Calculated properties

## Pb5ZnSeTe5 [P3m1]
TPSSh results
computed smallest direct gap: 1.237 eV

## HgS3TeZn3 [#156]
HSE06 results
computed smallest direct gap: 0.753 eV

## Ta2Se5 [Pmmn], -2% biaxial strain in the (001) plane
r2SCAN+D3(BJ) results
computed smallest direct gap: 0.838 eV

## SrCu2O2 [I41/amd]
mTASK results
computed smallest direct gap: 2.386 eV
experimental value: band gap 3.2 eV (p-type)

## AuNaS [#63]
r²SCAN results
computed smallest direct gap: 2.663 eV

## CaCl4Pd [#140]
optPBE-vdW results
computed smallest direct gap: 0.728 eV

## GaSe2 [#1]
HSE06 results
computed smallest direct gap: 1.568 eV
shear modulus (Hill average): 12.61 GPa
Young's modulus (Hill average): 31.29 GPa
Poisson's ratio (Hill average): 0.240
longitudinal speed of sound in a polycrystal: 2.801 km/s
transverse speed of sound in a polycrystal: 1.638 km/s

## Ba9Te2SeC9 [P-62m]
PBEsol+D3(BJ) results
computed smallest direct gap: 0.884 eV

## Zr4Se5S3 [Pm]
HSE06+D3(BJ) results
computed smallest direct gap: 0.937 eV

## scheelite O4SrW, [001], [100] shear strain component = +4.5%
PBEsol results
computed smallest direct gap: 4.330 eV

## O2Se [#135]
HSE06+D3(BJ) results
computed smallest direct gap: 5.311 eV
median energy of the optical transitions: 8.552 eV

## GeO2 [#14]
DD-PBE0 results
computed smallest direct gap: 6.567 eV
experimental value: GeO2 (rutile, P42/mnm): band gap 4.68 eV

## Sr2CdZnO2Te2 [P3m1]
LAK results
computed smallest direct gap: 1.819 eV

## CaGe2Te3 [#71]
r²SCAN results
computed smallest direct gap: 0.968 eV

## tetragonal rutile O2Sn, [110], [001] shear strain component = +1.5%
LAK results
computed smallest direct gap: 1.925 eV
experimental value: unstrained O2Sn (P42/mnm): band gap 3.5 eV (approximate)

## C30H18 [P21/c], at 6 GPa
GW (G₀W₀@r2SCAN) results
computed smallest direct gap: 3.454 eV

## O2S [#41], uniaxial strain ∥ [010]: -1%
GW (G₀W₀@r2SCAN) results
computed smallest direct gap: 7.648 eV

## K2NiF4-type Ca2GeO4, uniaxial strain ∥ [110]: +1%
PBEsol results
computed smallest direct gap: 3.701 eV

## AuBiTe [#15], biaxially strained by +1.6% in the (001) plane
HSE06 results
computed smallest direct gap: 0.824 eV
energy relative to the unstrained cell: 2.705 meV/atom
mean in-plane stress, positive in tension: 0.906 GPa

## C2Cu2N2SSe [#6]
SCAN0 results
computed smallest direct gap: 4.149 eV

## As3B6PSb2 [#156]
r²SCAN results
computed smallest direct gap: 1.275 eV

## AlO6Sn2Ta [#225]
PBEsol results
computed smallest direct gap: 1.775 eV

## C12H9NOS2 [P21/c], at 1 GPa
MGGAC results
computed smallest direct gap: 3.063 eV

## AsP3S6 [#11]
HSE06+D3(BJ) results
computed smallest direct gap: 1.224 eV